First-principles data

We ran PBE0-D3(BJ) on gaseous GaCl2(OCH2CF3) and found that its shortest Ga-Cl distance (centre to ligand) is 2.095 Å, its longest Ga-Cl distance (centre to ligand) is 2.109 Å, its Ga-O distance (centre to ligand) is 1.770 Å, its intrinsic atomic orbital charge on the central Ga is 0.98 e and its Bader charge on the central Ga is 1.72 e.

When gaseous GaCl3(py)⁺ (doublet, cation of: trichloro(pyridine)gallium) is calculated with ωB97X-D3(BJ), the shortest Ga-Cl distance (center to ligand) is 2.088 Å, the longest Ga-Cl distance (center to ligand) is 2.231 Å, the Ga-N distance is 1.950 Å, the smallest Cl-Ga-Cl angle is 73 degrees, the largest Cl-Ga-Cl angle is 124 degrees and the smallest Cl-Ga-N angle is 108 degrees.

We ran ωB97X-D3(BJ) on gaseous GaCl2(SMe)⁻ (doublet, anion of: dichloro(methanethiolato)gallium) and found that its shortest Ga-Cl distance (center to ligand) is 2.256 Å, its longest Ga-Cl distance (center to ligand) is 2.277 Å, its Ga-S distance is 2.288 Å, its Cl-Ga-Cl angle is 108 degrees, its smallest Cl-Ga-S angle is 106 degrees and its largest Cl-Ga-S angle is 108 degrees.

When gaseous GaCl3(OMe2)⁺ (doublet, cation of: trichloro(dimethyl ether)gallium) is calculated with ωB97X-D3(BJ), the shortest Ga-Cl distance (center to ligand) is 2.078 Å, the longest Ga-Cl distance (center to ligand) is 2.218 Å, the Ga-O distance is 1.914 Å, the smallest Cl-Ga-Cl angle is 74 degrees, the largest Cl-Ga-Cl angle is 127 degrees and the smallest Cl-Ga-O angle is 106 degrees.